1. 2-atom Pd cluster on the Al(111) surface, most favorable adsorption geometry found, cluster unreacted with the surface: r2SCAN+rVV10 (remark: this method missed its lab check; this method wrongly makes the bulk metal magnetic) energy per atom relative to the bulk metal -0.24 eV